| formula | system | theory | remark | result |
|---|---|---|---|---|
| amorphous In-Ga-Zn-O (In:Ga:Zn = 2:3:1) | In atom (bonded to 5 O; 3.90 Å from the defect) at an O vacancy with one H 2.5 Å away (charge -1; as H on metal; the missing O was bonded to 2 Ga and 1 Zn; the metals nearest to the vacant site are Ga at 1.4 Å, Zn at 1.6 Å, Ga at 2.9 Å, Ga at 3.4 Å and Zn at 3.4 Å) | LAK on r2SCAN geometries | such values missed their lab check, which had only other elements; a learned potential made the glass; metals trap two of the electrons, and in HSE06 such forms are almost never as stable as charge +1 | indium-115 quadrupolar coupling C_Q 123 MHz |
| amorphous In-Ga-Zn oxide (In:Ga:Zn = 5:1:3) | In atom (bonded to 6 O; 2.78 Å from the defect) at an O vacancy with one H 3.0 Å away (charge -1; as H on metal; the missing O was bonded to 1 Ga and 2 Zn; the metals nearest to the vacant site are Ga at 1.6 Å, Zn at 1.7 Å, Zn at 2.0 Å, Zn at 3.0 Å and Zn at 3.2 Å) | LAK on r2SCAN geometries | such values missed their lab check, which had only other elements; a learned potential made the glass; it may ionize in a larger cell; metals trap two of the electrons, and in HSE06 such forms are almost never as stable as charge +1 | indium-115 quadrupolar coupling C_Q -204 MHz |
| amorphous oxide of In and Zn in the atomic ratio 1:1 | In atom (bonded to 6 O; 3.78 Å from the defect) at an O vacancy (charge 0; the missing O was bonded to 1 In and 2 Zn; nearest metals In at 1.2 Å, Zn at 1.8 Å, Zn at 1.8 Å, In at 3.4 Å and Zn at 3.5 Å) | LAK on r2SCAN geometries | such values missed their lab check, which had only other elements; a learned potential made the glass | indium-115 quadrupolar coupling C_Q 143 MHz |
| amorphous oxide of In and Zn in the atomic ratio 2:1 | In atom (with a share of the trapped electrons; neighbours O at 2.20, 2.20, 2.25 and 2.30 Å; nearest metal Zn at 2.60 Å; 1.84 Å from the defect) at an O vacancy (charge 0; the missing O was bonded to 1 In and 2 Zn; nearest metals Zn at 1.7 Å, In at 1.8 Å, Zn at 2.4 Å, In at 3.5 Å and In at 3.5 Å) | r2SCAN meta-GGA | such values missed their lab check, which had only other elements; a learned potential made the glass; includes a lasting rearrangement of the glass | indium-115 quadrupolar coupling C_Q -240 MHz; quadrupolar asymmetry 0.79 |